Calculated properties

gas-phase reaction Cd(OtBu)2 → Cd(OtBu) + OtBu | ωB97M(2)//PBE0-D3(BJ) (remark: not checked against measurements) | bond dissociation enthalpy at 298 K: 297.6 kJ/mol
adsorption system SiH3OC(CH3)(CHC(CH3)(O)) on iridium (211) | rev-vdW-DF2 (remark: this method missed its lab check; a lower, chelated state may have been missed; some starts fell apart, so it may be short-lived) | adsorption energy (negative if bound): -2.82 eV | formation energy (against CH4(g), H2O(g), SiH4(g) and H2(g)): 2.33 eV
CH3 adsorbed on Si-terminated ZrSi2(021) (axes c < a < b) | r²SCAN+rVV10//rev-vdW-DF2 (remark: the same calculation in rev-vdW-DF2 missed its lab check) | adsorption energy (negative if bound): -2.79 eV | formation energy (against CH4(g) and H2(g)): -0.45 eV
Al(CH3CH(CH2)CH3)(Me-amd) adsorbed on Al/Ni-terminated NiAl(110), Me-amd: N,N'-dimethylacetamidinate | rev-vdW-DF2 | shortest bond from adsorbate Al to surface Ni: 2.35 Å | shortest bond from adsorbate Al to surface Al: 2.94 Å | shortest bond from adsorbate N to surface Al: 2.21 Å | longest Al-C bond length within the adsorbate: 2.44 Å | longest C-C bond length within the adsorbate: 1.54 Å | longest Al-N bond length within the adsorbate: 2.02 Å
missing oxygen atom in amorphous In-Ga oxide with an In-to-Ga atomic ratio of 2:1, site-averaged (10 sites), O site coordinated by 2 In + 1 Ga, EF = E_CBM, reference ½O2 | HSE06 (remark: a learned potential made the glass; not checked against measurements; some of its traps are shallow in r2SCAN, and may ionise in a larger cell) | formation energy (charge 0): 3.48 eV
the reaction NH2NH* → NHNH* + H* on Ru(10-11) | rev-vdW-DF2 (remark: this method missed its lab check) | activation barrier from the adsorbed reactant: 0.77 eV
restructured amorphous InGaZnO4 surface bearing OH groups following uptake of 6.9 HCl per nm², reaction HCl(g) → HCl(surface, split or whole), 1.16 nm² slab cell | rev-vdW-DF2//r²SCAN+rVV10 (remark: not checked against measurements; a rebuilt layer, which a real surface needn't reach; one patch of a glass that a learned potential made) | mean reaction energy (from zero up to this coverage): -1.32 eV | mean reaction energy (from 5.2 per nm² up to this coverage): -1.14 eV
zincblende Ge0.5Si0.5, Cu interstitial defect, ordered structure, +1 charge state | HSE06 (partly with r²SCAN force constants) + T-matrix (remark: not checked against measurements; the real, disordered material conducts heat much less well) | resonant phonon-scattering frequency: 1.9 THz
In-Zn-O in the amorphous phase (In:Zn at. ratio 1:2), Zn atom (bonded to 4 O at 1.94 to 2.03 Å) (the lower in coupling of 2 such), quenched structure 2, no defects | r²SCAN with semicore states (remark: such values missed their lab check; a learned potential made the glass) | quadrupole coupling C_Q of ⁶⁷Zn: -13.1 MHz
clean Al(100) surface after uptake of 25.1 O atoms/nm², 1.27 nm² slab cell | RPBE//r²SCAN+rVV10 (remark: a rebuilt layer, which a real surface needn't reach; r2SCAN+rVV10 missed its lab check on level shifts) | work function: 3.23 eV | change in work function from the unmodified surface: -1.01 eV
bare RuAl(110), surface Ru atom (bonded to 6 Al and 4 Ru, and to Cl of the adsorbate; level with the adsorbate-free surface's top heavy atom; one of 3 alike) beside reacted WOCl4 (split into Cl3OW (on Al and Ru) and Cl (on Al and Ru)), coverage 1.00 per nm² | RPBE ΔSCF on r²SCAN+rVV10 geometries (remark: its lab check passed, but had no case like this; its calibration, in a metal, may not carry over; other products may be lower) | core-level Ru 3d5/2 binding energy (from the Fermi level, calibrated to one measured line): 278.65 eV
monoclinic HfO2, H interstitial defect, defect charge +1, C1 point symmetry | r2SCAN | bond length H-O (at the defect): 0.979 Å | distance H···O (to the nearest acceptor that the defect's H faces): 1.929 Å | net spin moment: 0 μB
SiMe2(NMe2)2 adsorbed on amorphous Si3N4 with 4.3 NH2 and 4.3 NH per nm², undissociated, 0.86 molecules/nm² | r²SCAN+rVV10 (remark: not checked against measurements; one small patch, and a learned potential made the glass; the surface is metastable, as it has a lower form) | adsorption energy (negative if bound): -0.75 eV
In-Ga-O in the amorphous phase (In:Ga at. ratio 3:1), O atom (bonded to 4 In; 2.86 Å from the defect) at an O vacancy holding two H (charge +2; as one H on metal and a hydroxyl; the missing O was bonded to 2 In and 2 Ga; nearest metals Ga at 2.0 Å, In at 2.2 Å, Ga at 2.2 Å, In at 2.7 Å and Ga at 3.4 Å) | r2SCAN (remark: such values missed their lab check; a learned potential made the glass) | quadrupole coupling C_Q of ¹⁷O: -2.73 MHz | field-gradient asymmetry η: 0.79
interstitial N2 molecule in amorphous In-Ga-Zn oxide (In:Ga:Zn = 1:1:4), site: beside a void, species at charge 0: N2 molecule, metal bonds: none for one N and Zn at 2.30 Å for the other, Fermi level: CBM, reference: N2 gas | HSE06 (relaxed in HSE06) (remark: a learned potential made the glass; not checked against measurements; without dispersion; one site in one model) | formation energy (charge 0): 0.98 eV
the aqueous half-reaction [VO(H2O)5]²⁺ + H⁺ + e⁻ ⇌ [V(OH)(H2O)5]²⁺ | ωB97M-V/SMD//B3LYP-D4 with 12 explicit outer waters (remark: the method's mean absolute error on like measurements is 0.19 V; a structure keeps a stray imaginary mode) | standard reduction potential vs SHE: 0.66 V
AlN in P6_3mc, substitutional C solute on the N site at the (0001) deformation fault (I2), charge state -1 | PBEsol on r²SCAN geometries (remark: not checked against measurements) | segregation energy (on the site nearest the fault plane, negative if bound, from the side of the polar fault on which the guest's energy is lower): 0.294 eV | segregation energy (on the lowest site near the fault, negative if bound, from the side of the polar fault on which the guest's energy is lower): 0.010 eV
amorphous SiO2 with 4.1 OH per nm², band of the O-H stretch of OH bonded to Si (2 modes per cell) at the reacting site before the step O-H* + HfCl4 → O-HfCl3* + HCl, 1.5 nm² cell | PBEsol (remark: such values missed their lab check in r2SCAN+rVV10; one small patch, and a learned potential made the glass) | harmonic wavenumber (intensity-weighted mean): 3741 cm-1
abstraction IrF6(g) + SiH3(g) → IrF5(g) + SiH3F(g) | ωB97M-V//ωB97X-D3(BJ) (remark: this method missed its lab check on transition metals' reaction enthalpies; a ground state's spin is unsure; strong spin-orbit coupling is left out) | reaction enthalpy at 298 K: -327.4 kJ/mol | Gibbs energy of reaction at 100 °C and 1 bar: -340.4 kJ/mol | Gibbs energy of reaction at 200 °C and 1 bar: -343.4 kJ/mol | Gibbs energy of reaction at 300 °C and 1 bar: -346.3 kJ/mol | Gibbs energy of reaction at 400 °C and 1 bar: -348.9 kJ/mol
phosphorus atom replacing selenium in a free-standing 1T-SnSe2 monolayer | r²SCAN+rVV10 with spin–orbit coupling (remark: the same atoms are lower as another defect; one charge is never the lowest in HSE06 (negative U); such values missed their lab check) | transition level above valence band (+1/0): 0.58 eV | transition level below conduction band (+1/0): 0.50 eV | transition level relative to the vacuum level (+1/0): -5.71 eV
otherwise H-terminated 4H-SiC(11-20), reaction PH2* → PH* + H* (decomposition of an adsorbed fragment; the group's H moves to a surface C atom that is bonded to its site) at two bonded surface atoms (Si-PH2 and bare C), in-plane supercell area 1.07 nm² | ωB97M-V//r²SCAN+rVV10 (remark: r2SCAN+rVV10 missed its lab check on barriers) | activation barrier: 1.12 eV | reverse barrier: 2.05 eV
H-transfer step from adsorbed BH2Cl to the Mo(321) surface, BH2Cl* → BHCl* + H* | rev-vdW-DF2 (remark: this method missed its lab check; further bonds break past the saddle) | activation barrier from the adsorbed reactant: 0.24 eV | energy of the transition state relative to the gas-phase reactant: -2.43 eV
polar orthorhombic (Pca21) HfO2 with Sc on 6.25% of the cation sites, compensating vacancies on 1.56% of the O sites and uncompensated vacancies on 1.56% of the O sites, stress-free, one quasi-random Hf30Sc2O62 cell, uniform polarization reversal with oxygen crossing the cation planes, through Pbcm | r2SCAN (remark: not checked against measurements) | switching barrier: 179.1 meV per formula unit | energy of the reversed state relative to the start, with the dopants left in place: 11.7 meV per formula unit | spontaneous polarization (half the charge switched along c): 68.6 μC/cm²
alpha-Al2O3, N–N complex (N_O–N_O), charge -1, spin 1/2, about C1 symmetry, nucleus: Al with 2 N at 1.84 to 1.99 Å and 4 O at 1.87 to 2.09 Å, 1.99 Å from the atom with the most spin | r²SCAN on HSE06 geometries (remark: the isotropic part lacks core polarization) | isotropic ²⁷Al hyperfine coupling a: -25.9 MHz | axial ²⁷Al hyperfine coupling b (A∥ = a + 2b): 2.11 MHz